1. amorphous-phase HfSiO4, reaction Hf-O + HBr → Hf-Br + H-O of one molecule with one Hf-O bond, at one 1.99 Å bond selected for a low transition-state energy, attacked Hf coordinated by 5 O, leaving O by 1 Si and 1 Hf, Hf–O–Si angle 109°: transition-state theory on r2SCAN+rVV10 (remark: not checked against measurements; a learned potential made the glass; the search is unsure in glasses with a metal; the attacked bond doesn't fully break; no tunnelling or back reaction) log₁₀ of the elementary-step rate constant in s⁻¹ once the molecule has reached the bond, at 400 °C 10.5, log₁₀ of the pseudo-first-order rate constant per bond in s⁻¹, in equilibrium with gas at 1 bar and 400 °C 6.7, log₁₀ of the elementary-step rate constant in s⁻¹ once the molecule has reached the bond, at 900 °C 11.4, log₁₀ of the pseudo-first-order rate constant per bond in s⁻¹, in equilibrium with gas at 1 bar and 900 °C 6.2
2. YAl3N4 (Cm), vanadium-on-Y substitution, chemically ordered alloy: r2SCAN with HSE06 band edges (remark: this method missed its lab check on levels) zero-phonon line for electron capture in charge state +2 2.03 eV, Franck–Condon relaxation energy on electron trapping by the +2 charge state 0.58 eV, mean phonon energy E_ph for capture of an electron by the +2 charge state 93 meV, lower limit of the Huang-Rhys parameter for electron capture at q = +2 6.2, classical ΔE_b for nonradiative electron capture at charge +2 0.92 eV, full width at half maximum of the emission band at room temperature for electron capture at charge +2 0.56 eV
3. reaction RhCp(CO)2* + O* → Rh(CO)2* + cyclo[CH(O)CHCHCHCH]* on Rh(211): harmonic transition-state theory on r2SCAN+rVV10//rev-vdW-DF2 (remark: the same calculation in rev-vdW-DF2 missed its lab check on barriers; the barrier may be far too high, as the path may not begin at the reactant's lowest pose; the slab's lower magnetic state isn't used) log10 of the site-normalized backward rate constant in s⁻¹ at unit coverages, 300 °C 3.3
4. regular Si–O bond near the SiO2/Si0.75Ge0.25(001) interface, with the Si0.75Ge0.25 strained to Si, 0.6 Å into the Si0.75Ge0.25 from interface 1, total charge 0, reaction: Si-O + HF → Si-F + H-O: HISS + transition-state theory with a kT/h prefactor (remark: one path at one site in one model; not checked against measurements) log10 of the forward rate constant (s⁻¹) from the ZPE-corrected barrier at 125 °C -0.2, log10 of the forward rate constant (s⁻¹) from the ZPE-corrected barrier at 400 °C 5.4, log10(k_rev/s⁻¹) with zero-point energy correction at 125 °C 7.6, log10(k_rev/s⁻¹) with zero-point energy correction at 400 °C 10.0
5. MgO (Fm-3m), Al on Mg's site next to B on Mg's site, charge +1, spin 1/2, about Cs symmetry, nucleus: O with 1 Al at 1.91 Å and 4 Mg at 1.99 to 2.17 Å, 2.76 Å from the atom with the most spin, mean of 2 alike: DD-PBE0 on HSE06 geometries isotropic ¹⁷O hyperfine constant A_iso -41.2 MHz, A_dip(¹⁷O) (A∥ = A_iso + 2A_dip) -4.50 MHz, integrated spin magnetization in the atom's Voronoi volume 0.041 electrons
6. HfZrO4 (Pc), C on O's site next to La on Hf's site, polar orthorhombic phase, Hf and Zr in alternate (001) planes, charge 0, spin 1/2, on the O site with 2 Hf and 2 Zr at a mean 2.19 Å, about C1 symmetry, nucleus: Zr with 6 O at 2.05 to 2.18 Å and 1 C at 2.59 Å, 2.59 Å from the atom with the most spin: PBEsol on HSE06 geometries (remark: this charge is never the stable one; the isotropic part is numerically unsure by about 3 MHz; the isotropic part lacks core polarization) isotropic component of the ⁹¹Zr hyperfine tensor -28.4 MHz
7. aqueous conversion of [Ba(C2O4)(H2O)8] (tricapped trigonal prismatic, singlet, ligand bound by 1 carboxyl O) to [Ba(C2O4)(H2O)7] (dodecahedral, singlet, ligand bound by 1 carboxyl O), balanced by liquid water; ligand, in any protonation state: oxalate: ωB97M-V/SMD//B3LYP-D4 with no outer waters (remark: not checked against measurements) standard-state Gibbs free energy change (25 °C) -10.0 kJ mol⁻¹
8. ruthenium(0001) carrying a quarter monolayer of oxygen in hcp hollows, (2×2), band of the skeletal bend at CH bonded to two C and Pt (mixed with the rock of CH2 bonded to C and Ru; antisymmetric Pt-C stretch of CH3 bonded to Pt; one mode per cell) at the reacting site after the step Pt(MeCp)Me3 → C9H15Pt* + H* (Pt(MeCp)Me3 dissociates at a C-H bond of the ring's methyl), cell area 1.0 nm²: rev-vdW-DF2 (remark: not checked against measurements; the product may have lower forms) IR intensity per cell with the field normal to the surface 0.4 km/mol
9. parallel-stacked bilayer GaS (AbbA AbbA), 8 GPa out-of-plane compression, bottom-to-top site notation, anions capitalized: rev-vdW-DF2 (remark: not checked against measurements) energy/enthalpy difference from AbbA BccB stacking 401.14 meV per unit cell, interlayer spacing d (between the facing atomic planes) 3.114 Å
10. ordered AlSb0.75As0.25 (P-43m), Ru interstitial defect (Ru_i), chemically ordered alloy: HSE06 (remark: a lower state may be missing; spin-orbit coupling matters here, and is left out; less sure for a partly filled d or f shell; this method missed its lab check) transition level ε(+1/0) measured from the VBM 0.63 eV, transition level ε(+1/0) measured down from the CBM 0.80 eV
11. the reaction Zr(CH3CH(CH2)CH3)F3* → ZrF3* + CH3CH(CH2)CH3* on Al-terminated D023-ZrAl3(110): r2SCAN+rVV10//rev-vdW-DF2 (remark: the same calculation in rev-vdW-DF2 missed its lab check) E_a from the adsorbed reactant 1.29 eV
12. gaseous GeCl3(hfac)⁻, doublet, anion of: trichloro(hexafluoroacetylacetonato)germane: ωB97X-D3(BJ) shortest central atom–ligand distance d(Ge–Cl) 2.173 Å, longest center-to-ligand Ge–Cl distance 2.235 Å, shortest central atom–ligand distance d(Ge–O) 1.825 Å, longest center-to-ligand Ge–O distance 1.899 Å, smallest angle between two Ge–Cl bonds at the same Ge atom 92 degrees, largest chlorine–germanium–chlorine bond angle 121 degrees